We ran r2SCAN+rVV10 shifted to the HSE06 gap on K₂PuSbTe₄ in No. 10 and found that its static index of refraction (electronic only) is 2.87, its electronic contribution to the dielectric constant is 8.25, its index of refraction at 589 nm is 3.11, its long-wavelength refractive-index anisotropy is 0.398, its birefringence value (Δn) at λ = 589 nm is 0.656 and its direct absorption edge (α = 1 μm⁻¹) is 1.86 eV.
When α-CdSO4 in Pmn21 is calculated with r2SCAN shifted to the HSE06 gap, the static index of refraction (electronic only) is 1.71, the electronic contribution to the dielectric constant is 2.92, the index of refraction at 589 nm is 1.72, the long-wavelength refractive-index anisotropy is 0.006, the birefringence value (Δn) at λ = 589 nm is 0.006 and the Vd is 67.
We ran r2SCAN+rVV10 shifted to the HSE06 gap on Fr₂LiGdBr₆ in No. 225 and found that its static index of refraction (electronic only) is 1.78, its electronic contribution to the dielectric constant is 3.16, its index of refraction at 589 nm is 1.80, its Vd is 41, its direct absorption edge (α = 1 μm⁻¹) is 5.18 eV and its calculated energy difference ΔE (absorption onset minus band gap) is 0.07 eV.
When Fr₃AmSb₂O₆ in No. 164 is calculated with r2SCAN shifted to the HSE06 gap, the static index of refraction (electronic only) is 1.87, the electronic contribution to the dielectric constant is 3.48, the index of refraction at 589 nm is 1.91, the long-wavelength refractive-index anisotropy is 0.079, the birefringence value (Δn) at λ = 589 nm is 0.099 and the Vd is 20.
When FrNa₅P₂ in No. 71 is calculated with r2SCAN+rVV10 shifted to the HSE06 gap, the static index of refraction (electronic only) is 2.67, the electronic contribution to the dielectric constant is 7.15, the index of refraction at 589 nm is 2.91, the long-wavelength refractive-index anisotropy is 0.156, the birefringence value (Δn) at λ = 589 nm is 0.641 and the direct absorption edge (α = 1 μm⁻¹) is 0.61 eV.
We ran r2SCAN shifted to the HSE06 gap on VPtSi in Pnma and found that its static index of refraction (electronic only) is 5.86, its electronic contribution to the dielectric constant is 34.4, its index of refraction at 589 nm is 4.13, its long-wavelength refractive-index anisotropy is 0.233, its birefringence value (Δn) at λ = 589 nm is 1.675 and its direct absorption edge (α = 1 μm⁻¹) is 0.50 eV.
When Li₃Tc₂O₆ in No. 12 is calculated with r2SCAN shifted to the HSE06 gap, the static index of refraction (electronic only) is 3.88, the electronic contribution to the dielectric constant is 15.1, the index of refraction at 589 nm is 2.99, the long-wavelength refractive-index anisotropy is 2.932, the birefringence value (Δn) at λ = 589 nm is 1.635 and the direct absorption edge (α = 1 μm⁻¹) is 0.65 eV.
When Cs2Cr2UO9(NO3)2 in P-1 is calculated with r2SCAN shifted to the HSE06 gap, the static index of refraction (electronic only) is 1.81, the electronic contribution to the dielectric constant is 3.28, the index of refraction at 589 nm is 1.86, the long-wavelength refractive-index anisotropy is 0.115, the birefringence value (Δn) at λ = 589 nm is 0.136 and the Vd is 20.
We ran r2SCAN shifted to the HSE06 gap on Li₄HfGeO₆ in No. 5 and found that its static index of refraction (electronic only) is 1.84, its electronic contribution to the dielectric constant is 3.38, its index of refraction at 589 nm is 1.86, its long-wavelength refractive-index anisotropy is 0.061, its birefringence value (Δn) at λ = 589 nm is 0.066 and its Vd is 51.
We ran r2SCAN+U shifted to the HSE06 gap on Sr₂Ti₆O₁₃ in No. 12 and found that its static index of refraction (electronic only) is 2.50, its electronic contribution to the dielectric constant is 6.23, its index of refraction at 589 nm is 2.00, its long-wavelength refractive-index anisotropy is 0.451, its birefringence value (Δn) at λ = 589 nm is 0.928 and its direct absorption edge (α = 1 μm⁻¹) is 1.46 eV.
We ran r2SCAN shifted to the HSE06 gap + SOC on Bi2TeO6 in P21/c and found that its static index of refraction (electronic only) is 2.06, its electronic contribution to the dielectric constant is 4.26, its index of refraction at 589 nm is 2.13, its long-wavelength refractive-index anisotropy is 0.075, its birefringence value (Δn) at λ = 589 nm is 0.086 and its Vd is 24.
We ran r2SCAN+U shifted to the HSE06 gap on Ni₃Mo₂O₈(TeO₃) in No. 12 and found that its static index of refraction (electronic only) is 2.21, its electronic contribution to the dielectric constant is 4.86, its index of refraction at 589 nm is 2.29, its long-wavelength refractive-index anisotropy is 0.099, its birefringence value (Δn) at λ = 589 nm is 0.113 and its Vd is 20.
We ran r2SCAN+rVV10 shifted to the HSE06 gap on C₁₀H₁₇BN₄O₅ in No. 4 and found that its static index of refraction (electronic only) is 1.67, its electronic contribution to the dielectric constant is 2.78, its index of refraction at 589 nm is 1.69, its long-wavelength refractive-index anisotropy is 0.184, its birefringence value (Δn) at λ = 589 nm is 0.214 and its Vd is 32.
We ran r2SCAN+rVV10 shifted to the HSE06 gap on C4H10ClF2N in P21/c and found that its static index of refraction (electronic only) is 1.57, its electronic contribution to the dielectric constant is 2.47, its index of refraction at 589 nm is 1.58, its long-wavelength refractive-index anisotropy is 0.027, its birefringence value (Δn) at λ = 589 nm is 0.028 and its Vd is 65.
When Ba₇Sr₅Mo₄N₁₆ in No. 4 is calculated with r2SCAN shifted to the HSE06 gap, the static index of refraction (electronic only) is 2.33, the electronic contribution to the dielectric constant is 5.42, the index of refraction at 589 nm is 2.46, the long-wavelength refractive-index anisotropy is 0.032, the birefringence value (Δn) at λ = 589 nm is 0.039 and the Vd is 12.
We ran r2SCAN+rVV10 shifted to the HSE06 gap on NaInGa₂Br₈ in No. 147 and found that its static index of refraction (electronic only) is 1.90, its electronic contribution to the dielectric constant is 3.61, its index of refraction at 589 nm is 1.95, its long-wavelength refractive-index anisotropy is 0.020, its birefringence value (Δn) at λ = 589 nm is 0.024 and its Vd is 24.